L12 HfIr₃ by DFT (r2SCAN) -> free-carrier plasma energy without interband screening 6.05 eV, lowest plasmon energy 10.33 eV, solar absorptance α_s (opaque) 41 %, visible light transmission (VLT) through a 10 nm film 24 %, mean interband ε″ (800–2500 nm) 33